{"formula": "Ge₂Si", "sg": "I4₁/amd, no. 141", "case": "+2% biaxial strain in the (110) plane, other dimensions held", "xc": "MS2", "strain energy [meV/atom]": 10.04, "mean biaxial stress (tension positive) [GPa]": 3.596}
{"formula": "Ru₂PtNi", "sg": "Cmmm, no. 65", "case": "+2.4% biaxial strain in the (100) plane", "xc": "MACE-MPA-0 (machine-learned potential)", "strain energy [meV/atom]": 22.10, "mean biaxial stress (tension positive) [GPa]": 10.30}
{"formula": "Rb2AuCuSe2", "sg": "C2/m", "case": "+1% uniaxial strain along [100]", "xc": "PET-MAD-S 1.6 (machine-learned potential)", "strain energy [meV/atom]": 0.303, "longitudinal stress in uniaxial tension (+) or compression (−) [GPa]": 0.282}
{"formula": "BaScLiSSe₂", "sg": "Cmcm, no. 63", "case": "+1% biaxial strain in the (100) plane", "xc": "DFT (PBEsol)", "strain energy [meV/atom]": 1.497, "mean biaxial stress (tension positive) [GPa]": 1.052}
{"formula": "GeSi₃", "sg": "Cmcm, no. 63", "case": "-2.25% biaxial strain in the (001) plane, other dimensions held", "xc": "DFT (r2SCAN)", "strain energy [meV/atom]": 16.02, "mean biaxial stress (tension positive) [GPa]": -5.691}
{"formula": "Ga₅AlP₄As₂", "sg": "P3m1, no. 156", "case": "-2% uniaxial strain along [11-20]", "xc": "PET-OMat-S (machine-learned potential)", "strain energy [meV/atom]": 2.961, "longitudinal stress in uniaxial tension (+) or compression (−) [GPa]": -2.146}
{"formula": "fluorite-type PtAl₂", "case": "+2.4% uniaxial strain along [111], other dimensions held", "xc": "MEAM (force field)", "strain energy [meV/atom]": 7.449, "longitudinal stress in uniaxial tension (+) or compression (−) [GPa]": 5.365}
{"formula": "hexagonal-diamond Ge", "case": "+2% uniaxial strain along [1-100], other dimensions held", "xc": "rSCAN", "strain energy [meV/atom]": 3.845, "longitudinal stress in uniaxial tension (+) or compression (−) [GPa]": 2.814}
{"formula": "PtS₂", "sg": "P6₃mc, no. 186", "case": "-0.8% biaxial strain in the (0001) plane", "xc": "DFT (LDA)", "strain energy [meV/atom]": 1.743, "mean biaxial stress (tension positive) [GPa]": -1.866}
{"formula": "CdZn₂HgSeTe₃", "sg": "Cm, no. 8", "case": "+1% biaxial strain in the (001) plane", "xc": "DFT (r2SCAN)", "strain energy [meV/atom]": 0.961, "mean biaxial stress (tension positive) [GPa]": 0.505}
{"formula": "α-Ti", "sg": "P63/mmc", "case": "+0.5% uniaxial strain along [11-20]", "xc": "MACE-MPA-0 (machine-learned potential)", "strain energy [meV/atom]": 0.096, "longitudinal stress in uniaxial tension (+) or compression (−) [GPa]": 0.342}
{"formula": "Sr₂AlAsO₆", "sg": "Fm3̄m, no. 225", "case": "+2% uniaxial strain along [111]", "xc": "DFT (PBEsol)", "strain energy [meV/atom]": 4.575, "longitudinal stress in uniaxial tension (+) or compression (−) [GPa]": 7.016}
{"formula": "kesterite Cu₂ZnGeTe₄", "case": "-0.5% biaxial strain in the (110) plane", "xc": "BEEF-vdW", "strain energy [meV/atom]": 0.414, "mean biaxial stress (tension positive) [GPa]": -0.424}
{"formula": "Nb₂O₂IBr₃", "sg": "P1, no. 1", "case": "+3% uniaxial strain along [010], other dimensions held", "xc": "r²SCAN+D3(BJ)", "strain energy [meV/atom]": 6.913, "longitudinal stress in uniaxial tension (+) or compression (−) [GPa]": 2.996}
{"formula": "Mg₂Zn₃CdS₂Se₄", "sg": "P1, no. 1", "case": "-4.5% biaxial strain in the (100) plane", "xc": "PET-OMat-S (machine-learned potential)", "strain energy [meV/atom]": 32.97, "mean biaxial stress (tension positive) [GPa]": -5.023}
{"formula": "NbVO5", "sg": "Ama2", "case": "+3.6% biaxial strain in the (001) plane", "xc": "r²SCAN+D3(BJ)-ATM", "strain energy [meV/atom]": 8.573, "mean biaxial stress (tension positive) [GPa]": 1.979}